compound & symmetry & system & theory & result \\
\hline
HfIrCu & Cmcm & - & DFT-r2SCAN & mass density 15.56 g/cm^3; energy relative to the most stable decomposition products 138 meV/atom; cohesion energy 6.36 eV per atom; DOS at the Fermi level 0.60 per eV per atom \\
indium tin telluride In2SnTe & No. 122 & Li-on-In substitution & the study of a defect (r2SCAN+rVV10, against HSE06's band edges) & energy of formation of the defect with the Fermi energy at the gap centre, in the growth limit that favours it 1.39 eV \\
magnesium zirconium trioxide & No. 148 & - & r2SCAN+rVV10 & mass density 4.73 g/cm^3; energy relative to the most stable decomposition products 81 meV/atom; cohesion energy 6.67 eV per atom \\
CaGe3O4 & No. 190 & - & DFT-HSE06 & calculated band-gap energy 3.07 eV \\
lutetium scandium nitride LuSc2N3 & No. 164 & - & DFT-r2SCAN & volume per atom 12.0 Å^3/atom \\
intermetallic Ti2Cu (001) surface & No. 139 & - & DFT-r2SCAN & surface energy σ 1.93 J/m² \\
strontium copper arsenide Sr2Cu6As5 & No. 139 & (105)-oriented surface & DFT-r2SCAN & E_vac − E_F 4.33 eV \\
intermetallic Sr2RhZn & No. 11 & - & DFT-r2SCAN & shear modulus of elasticity 19 GPa; Young modulus 47 GPa \\
lithium magnesium arsenide LiMgAs & No. 216 & - & DFT-r2SCAN & volume per atom 19.5 Å^3/atom \\
tellurium(IV) fluoride & No. 19 & missing F atom & the study of a defect in DD-RSH-CAM (with r2SCAN+rVV10's lattice and size correction) & defect acceptor level above the VBM (DD-RSH-CAM) 4.99 eV; DD-RSH-CAM depth of the defect's deepest level from the nearer band edge 3.38 eV; E_C − E_D of the anion vacancy (DD-RSH-CAM) 3.38 eV \\
magnesium palladium antimonide MgPd5Sb & No. 123 & (113)-oriented surface & DFT-r2SCAN & E_vac − E_F 4.65 eV \\
lithium nickel manganese oxide Li3NiMn3O8 & No. 2 & - & r2SCAN+U & compression modulus 115 GPa \\
LiZnBO3 & Cc & - & DFT-r2SCAN & r2SCAN-calculated ε_inf 2.96 \\
intermetallic BaPd4Bi12 (310) surface & No. 204 & slab: large & the study of adsorption in BEEF-vdW (on RPBE's structures) & Bayesian error estimate σ for the adsorption energy of hydrogen (BEEF-vdW) 0.08 eV \\
NaCuZrS3 & Cmcm & - & DFT-HSE06 & E_form -1.37 eV per atom \\
wurtzite-derived MoZn3N4 & - & - & HSE06 with spin-orbit coupling where it matters, at 300 K & m*_DOS,e (HSE06) 3.60 m0 \\